Computed values

According to HSE06, a (100)-oriented film of molybdenum monoboride (with a thickness of about 8 Å) has a calculated band gap Eg of 0.0 eV.
According to HSE06, Fe_Ni (site 3 of 3) in Ca2IrNi4Sb3 (C222) (on 1 of 12 sublattice sites) (remark: doubtful: it includes the strain energy of another functional's geometry) has a substitution energy of -0.4 eV.